(100) WGeSi surface [Ibam], 4.0 Å thick | r2SCAN meta-GGA (remark: doubtful: it includes the strain energy of another functional's geometry) | surface energy 1.77 J/m²
Si5C2Ge3 [Cm], (010) surface, 5.3 Å film | MACE-MPA-0 (machine-learned potential) (remark: doubtful: the cell's symmetry or starting geometry may have kept it from a lower structure) | surface energy 0.91 J/m²
(100) Al2Sc3N5 surface [C2/m], 3.5 Å thick | DFT (PBE) | surface energy 1.98 J/m²
(100) Sc5YN6 surface [C2/m], 4.9 Å thick | DFT (PBEsol) (remark: doubtful: it includes the strain energy of another functional's geometry) | surface energy 3.24 J/m²
(001) face-centered cubic Ag surface, 8.1 Å thick | SCC-DFTB (tight binding) | surface energy 1.19 J/m² [experiment: Ag (Fm-3m): mean surface energy 1.13 J/m²]
(0001) beta-MoSi2 surface, 11.0 Å thick | PET-MAD-S 1.6 (machine-learned potential) | surface energy 1.88 J/m²
(11-20) NbTaCP surface [P-6m2], 6.1 Å thick | DFT (PBEsol) (remark: doubtful: the cells may differ in a second way, such as a distortion that only some of them made, so their differences needn't come from the stated change) | surface energy 0.57 J/m²
(11-20) Ge3C surface [P3m1], 7.2 Å thick | DFT-LDA | surface energy 0.67 J/m²
(111) antifluorite Li2Se surface [Fm-3m], 6.9 Å thick | PBEsol+D3(BJ) | surface energy 0.68 J/m²
(001) rocksalt InAs surface, 14.4 Å thick | MACE-MPA-0 (machine-learned potential) | surface energy 0.29 J/m² [experiment: InAs (F-43m): surface energy 0.43 J/m² (single crystal, (110) face, indentation)]
VSi2 [Fddd], (001) surface, 8.3 Å film | PET-OMAD-S (machine-learned potential) | surface energy 2.18 J/m²
W [Im-3m], (110) surface, 6.7 Å film | WC (remark: doubtful: it includes the strain energy of another functional's geometry) | surface energy 3.60 J/m² [experiment: W (Im-3m): mean surface energy 2.9 J/m²]
tetragonal SrTiO3 [I4/mcm], (100) surface, 11.1 Å film | SevenNet-l3i5 (machine-learned potential) | surface energy 0.90 J/m²
L10 PtZn [P4/mmm], (110) surface, 10.2 Å film | DFT (PBE) | surface energy 1.54 J/m²
(010) MgGeP2 surface [Pna2_1], 16.3 Å thick | PET-MAD-S 1.6 (machine-learned potential) | surface energy 0.71 J/m²
(110) bcc Mo surface, 17.6 Å thick | MEAM (force field) | surface energy 2.84 J/m² [experiment: Mo (bcc, Im-3m): mean surface energy 2.2 J/m²]
(11-20) SnPbSeTe surface [R3m], 4.4 Å thick | DFT (PBE) (remark: doubtful: it includes the strain energy of another functional's geometry) | surface energy 0.15 J/m²
Y2In [P63/mmc], (11-20) surface, 10.6 Å film | PW91 (remark: doubtful: it includes the strain energy of another functional's geometry) | surface energy 0.88 J/m²
(110) PbAuY surface [F-43m], 11.9 Å thick | r2SCAN meta-GGA (remark: doubtful: it includes the strain energy of another functional's geometry) | surface energy 1.16 J/m²
(110) ZB GaAs surface, 4.0 Å thick | r2SCAN meta-GGA (remark: doubtful: it includes the strain energy of another functional's geometry) | surface energy 0.57 J/m² [experiment: surface energy 0.86 J/m² (zinc-blende, (110) face)]
(11-20) NiCoFe surface [P3m1], 4.9 Å thick | PET-OMat-S (machine-learned potential) | surface energy 2.36 J/m²
(0001) rhombohedral Ni3S2 surface, 9.3 Å thick | DFT (PBE) (remark: doubtful: it includes the strain energy of another functional's geometry) | surface energy 1.21 J/m²
(001) Au4Pd surface [C2/m], 6.0 Å thick | EAM (force field) | surface energy 1.15 J/m²
(110) CsCl-type AlNi surface, 10.1 Å thick | DFT (PBE) (remark: doubtful: it includes the strain energy of another functional's geometry) | surface energy 1.54 J/m²
InAl2P3 [Imm2], (100) surface, 5.9 Å film | DFT (PBEsol) | surface energy 0.93 J/m²
(111) CaCl2 surface [Fm-3m], 7.6 Å thick | PET-OMAD-S (machine-learned potential) | surface energy 0.18 J/m²
W2Mo [Cmme], (110) surface, 3.8 Å film | DFT-LDA | surface energy 3.63 J/m²
(110) zincblende AlSb surface, 19.8 Å thick | SevenNet-0 (machine-learned potential) | surface energy 0.46 J/m²
(110) CdNa2Si surface [F-43m], 12.3 Å thick | DFT-LDA (remark: doubtful: it includes the strain energy of another functional's geometry) | surface energy 0.53 J/m²
SnGeN2 [Ima2], (010) surface, 7.7 Å film | PET-OMat-S (machine-learned potential) | surface energy 0.94 J/m²
SrI2 [Pnma], (100) surface, 12.6 Å film | PBE+D3 (remark: doubtful: it includes the strain energy of another functional's geometry) | surface energy 0.16 J/m²
B2 NiMn [Pm-3m], (110) surface, 8.1 Å film | SevenNet-0 (machine-learned potential) | surface energy 1.48 J/m²